DFT results

Q: What does r2SCAN+rVV10 on r2SCAN geometries give for one impact of a neutral 25 eV Kr atom on monoclinic HfO2(-111) after fluorination to a coverage of 18.3 F/nm² (perpendicular incidence, path 1.14 Å from F lying 1.0 Å above the top and 1.30 Å from Hf lying 0.5 Å below the top, slab temperature 0 K) (remark: not checked against measurements; one trajectory, not a mean; too near zero to tell its sign)?
A: The E(relaxed slab) + E(departed species at rest) − E(initial slab) − E(free projectile) is 0.04 eV.